First-principles data

gaseous SiMe3(acac), acac: acetylacetonato by PBE0-D3(BJ) → molecular dipole 4.29 D, HOMO level -6.84 eV, calculated ΔE_HOMO-LUMO 5.85 eV, zero point energy 587.0 kJ mol⁻¹, standard absolute molar entropy, 298 K 519 J/(mol K), harmonic IR peak position of the most intense band 1650 cm^-1
neutral Cr atom interacting with a neutral Y atom in vacuum, lowest electronic state found, positive when Y carries the partial positive charge by scalar-relativistic r2SCAN → electric dipole moment at an internuclear distance of 0.6 Å -3.39 D, electric dipole moment at an internuclear distance of 0.7 Å -3.71 D, electric dipole moment at an internuclear distance of 0.8 Å 0.35 D, electric dipole moment at an internuclear distance of 0.9 Å 0.40 D, electric dipole moment at an internuclear distance of 1 Å 0.14 D, electric dipole moment at an internuclear distance of 1.1 Å 0.04 D
gaseous Al(SiClF2)(CH3)2 by ωB97X-D3(BJ) → μ_tot 3.55 D
neutral Tc atom interacting with a neutral Pd atom in vacuum, lowest electronic state found, positive when Pd carries the partial positive charge by scalar-relativistic r2SCAN → electric dipole moment at an internuclear distance of 1.3 Å -0.05 D, electric dipole moment at an internuclear distance of 1.4 Å -0.06 D, electric dipole moment at an internuclear distance of 1.5 Å -0.10 D, electric dipole moment at an internuclear distance of 1.6 Å -1.49 D, electric dipole moment at an internuclear distance of 1.8 Å -1.10 D, electric dipole moment at an internuclear distance of 2 Å -0.99 D
neutral B atom interacting with a neutral Br atom in vacuum, lowest electronic state found, positive when Br carries the partial positive charge by scalar-relativistic r2SCAN → electric dipole moment at an internuclear distance of 1.5 Å 3.93 D, electric dipole moment at an internuclear distance of 1.6 Å 3.41 D
gaseous Ru(C6H6)(dmbd), dmbd: 2,3-dimethylbutadiene by PBE0-D3(BJ) → molecular dipole 1.78 D, HOMO level -5.32 eV, calculated ΔE_HOMO-LUMO 5.04 eV, zero point energy 647.3 kJ mol⁻¹, standard absolute molar entropy, 298 K 455 J/(mol K), harmonic IR peak position of the most intense band 3038 cm^-1
gaseous Ag(iPr-amd), iPr-amd: N,N'-diisopropylacetamidinato by PBE0-D3(BJ) → molecular dipole 0.96 D, HOMO level -5.18 eV, calculated ΔE_HOMO-LUMO 3.24 eV, zero point energy 637.3 kJ mol⁻¹, standard absolute molar entropy, 298 K 507 J/(mol K), harmonic IR peak position of the most intense band 1562 cm^-1
gaseous Bi(OMe), name: methoxobismuth by ωB97M-V without VV10//ωB97X-D3(BJ) → μ_tot 1.73 D
gaseous SiH3(OEt) by PBE0-D3(BJ) → molecular dipole 1.12 D, HOMO level -8.11 eV, calculated ΔE_HOMO-LUMO 7.93 eV, zero point energy 250.7 kJ mol⁻¹, standard absolute molar entropy, 298 K 325 J/(mol K), harmonic IR peak position of the most intense band 2196 cm^-1
gaseous GaMe2(tBu), name: (tert-butyl)dimethylgallium by ωB97M-V without VV10//ωB97X-D3(BJ) → μ_tot 0.13 D
gaseous SiH(OEt), name: ethoxohydridosilicon by ωB97M-V without VV10//ωB97X-D3(BJ) → μ_tot 1.66 D
neutral Al atom interacting with a neutral Os atom in vacuum, lowest electronic state found, positive when Os carries the partial positive charge by scalar-relativistic r2SCAN → electric dipole moment at an internuclear distance of 0.25 Å 0.61 D, electric dipole moment at an internuclear distance of 0.3 Å -0.40 D, electric dipole moment at an internuclear distance of 0.35 Å -1.01 D, electric dipole moment at an internuclear distance of 0.4 Å 0.24 D, electric dipole moment at an internuclear distance of 0.45 Å 0.35 D, electric dipole moment at an internuclear distance of 0.5 Å 1.90 D
gaseous CdF, name: cadmium monofluoride by ωB97M-V without VV10//ωB97X-D3(BJ) → μ_tot 3.75 D
gaseous AsMe2(tBu) by PBE0-D3(BJ) → molecular dipole 0.99 D, HOMO level -6.35 eV, calculated ΔE_HOMO-LUMO 6.14 eV, zero point energy 513.2 kJ mol⁻¹, standard absolute molar entropy, 298 K 420 J/(mol K), harmonic IR peak position of the most intense band 3027 cm^-1
gaseous Al(C2H5)2F by PBE0-D3(BJ) → magnitude of the electric dipole moment, μ 1.93 D, HOMO energy -7.25 eV, calculated E_LUMO − E_HOMO 6.72 eV, zero-point vibration energy 345.2 kJ mol⁻¹, S⦵ at 298 K 398 J/(mol K)
gaseous SiHI2 by ωB97X-D3(BJ) → μ_tot 0.62 D